O2 Ru2 S4 Sr1 (C2), ε_biax = +1% in the (001) plane by MACE-MPA-0 (machine-learned potential) (remark: doubtful: it relaxed to a cell whose proportions differ from the given one's by over 8%) → lowest ω_opt(Γ) (< 0 if imaginary) -36.01 cm-1
K2Cu2SeTe (P-6m2) by DFT (PBEsol) → lowest ω_opt(Γ) (< 0 if imaginary) 50.35 cm-1
kesterite Cu2ZnSnS4, +1% [001] uniaxial strain by SevenNet-l3i5 (machine-learned potential) → lowest ω_opt(Γ) (< 0 if imaginary) 69.75 cm-1
Hf1 Pd3 (Pm-3m) by HSEsol → lowest ω_opt(Γ) (< 0 if imaginary) 112.2 cm-1
Cu1 Mo1 Ru1 (I4mm) by DFT (PBEsol) → lowest ω_opt(Γ) (< 0 if imaginary) 171.4 cm-1
hcp Co (P63/mmc), +2% uniaxial strain along [1-100] by DFT (PBEsol) → lowest ω_opt(Γ) (< 0 if imaginary) 160.7 cm-1
Al1 As1 In2 P2 (I-4m2), +1.6% (001) biaxial strain, out-of-plane dimension fixed by DFT (r2SCAN) → lowest ω_opt(Γ) (< 0 if imaginary) 61.42 cm-1
Cs1 In1 Se1 (C2/m) by DFT (r2SCAN) → lowest ω_opt(Γ) (< 0 if imaginary) 30.70 cm-1, average electronic part of the relative permittivity 4.949, long-wavelength index of refraction (isotropic average) 2.225
SrCa5As3At3 (Cm), at 6 GPa by DFT (r2SCAN) → lowest ω_opt(Γ) (< 0 if imaginary) 60.64 cm-1, average electronic part of the relative permittivity 6.430, long-wavelength index of refraction (isotropic average) 2.536
As1 P1 Ta2 (Imm2) by DFT (PBEsol) → lowest ω_opt(Γ) (< 0 if imaginary) 131.1 cm-1
ZrHfIr6 (P4/mmm) by PET-MAD-S 1.6 (machine-learned potential) → lowest ω_opt(Γ) (< 0 if imaginary) 105.7 cm-1
Sr2BaPbTe4 (P2/m) by PET-OMAD-S (machine-learned potential) → lowest ω_opt(Γ) (< 0 if imaginary) 32.38 cm-1